Simulation summary

PdPt3GeSi (Pmma); DFT (PBE); density of states within about 0.4 eV of the Fermi energy: 0.436 states/eV per atom
ZrTa3WC5 (Cm), +1.5% biaxial strain in the (010) plane; DFT (PBEsol); largest C–ligand distance in the first coordination shell: 2.332 angstrom; out-of-plane strain normal to (010): -0.921 %